compound, functional, result
Ru (10-13) GB with S at both interstitial site 1 and the large-volume substitutional site, r2SCAN, segregation energy per defect -1.56 eV; boundary energy -1.44 J/m²; excess volume 1.31 Å; specific resistance 0.707 fΩ m²
"As substituting for Si on the film side of the interface between Si and amorphous Ti0.50Si0.50 (sample 10, site 1, coordinated by 1 Ti and 3 Si)", HSE06+SOC, segregation energy from the bulk -0.97 eV; shift of the electron barrier -0.08 eV
FH2Si–Cl bond activation via CH(NH2) insertion, "CCSD(T) (PySCF, basis: def2-TZVPD)", binding energy of the complex 4.22 kJ/mol
Σ5(210) grain boundary of Rh doped interstitially with B at site 1, r2SCAN, segregation energy per defect -1.13 eV; boundary energy 0.36 J/m²; excess volume 0.542 Å; specific resistance 0.378 fΩ m²